{"formula": "amorphous InGaZnO4", "case": "O atom (bonded to 1 In, 1 Ga and 1 Zn; 2.87 Å from the defect) at an O vacancy (charge 0; the missing O was bonded to 2 In, 1 Ga and 1 Zn; nearest metals Ga at 1.4 Å, In at 2.0 Å, Zn at 2.5 Å, In at 2.7 Å and Zn at 3.2 Å)", "xc": "r2SCAN", "remark": "such values missed their lab check; a learned potential made the glass", "C_Q (e²qQ/h) of ¹⁷O [MHz]": 5.09, "EFG asymmetry parameter η": 0.26}